| compound | symmetry | case | theory | remark | result |
|---|---|---|---|---|---|
| GeMgN₂ | R3̄m, no. 166 | Ag_Mg, substituted fraction x = 1/7 | HSEsol | doubtful | total spin magnetic moment of the cell 0.250 μB; maximum atom-resolved spin moment 0.061 μB |
| GeHfO₄ | P6₃mc, no. 186 | H_O (site 1 of 2), substituted fraction x = 1/24 | PBEsol | - | total spin magnetic moment of the cell 1 μB |
| AlSb | - | neutral Vac_Sb, calculated in a cell of 32 atoms | r2SCAN | doubtful | total spin magnetic moment of the cell 1 μB |
| FeO₃Sc | R32, no. 155 | neutral Vac_Sc, calculated in a cell of 40 atoms | PBE | - | total spin magnetic moment of the cell 3 μB; maximum atom-resolved spin moment 3.965 μB |
| MgO₃Zn₂ | P2₁, no. 4 | neutral Vac_Zn (site 2 of 2), calculated in a cell of 24 atoms | PBE | - | total spin magnetic moment of the cell 2 μB; maximum atom-resolved spin moment 0.355 μB |
| ordered Sc₀.₂₅In₀.₅Al₀.₂₅N | P4̄2m, no. 111 | Hg_Al, substituted fraction x = 1/4 | revPBE | - | total spin magnetic moment of the cell 0.957 μB; maximum atom-resolved spin moment 0.119 μB |
| CuIn₂O₄ | I4₁/amd, no. 141 | neutral Liᵢ, calculated in a cell of 28 atoms | HSE06 | - | total spin magnetic moment of the cell 3 μB; maximum atom-resolved spin moment 0.735 μB |
| BGaP₂ | P3m1, no. 156 | Si_Ga, substituted fraction x = 1/9 | PW91 | doubtful | total spin magnetic moment of the cell 0.114 μB; maximum atom-resolved spin moment 0.002 μB |